DFT results

* B20 FeGe in P213, (110) surface: DFT (r2SCAN) surface energy σ 1.12 J/m²